Calculated properties

* monoclinic Mg3Zn3SSe2Te3 (Pm): PBEsol0 (remark: doubtful: it includes the strain energy of another functional's geometry) energy of mixing ΔE_mix (reference states: Zn6SSe2Te3 and Mg6SSe2Te3, both in space group Pm) 14.36 meV per atom